Crystal  System  Theory  Remark  E_ads before reaction (negative = bound) [eV]  Energy change on going from the separated reactants to the separated products [eV]  Reaction energy from separated reactants to adsorbed products, before desorption [eV]  Energy required to desorb the gaseous product [eV]
Si(001)-2x1:H  reaction SiHCl3(g) + H* → SiHCl2* + HCl(g) (exchange with a surface group; the two bonds swap partners) at a surface Si atom, surface supercell of 2.36 nm²  r²SCAN+rVV10  not checked against measurements  -0.30  0.60  0.45  0.15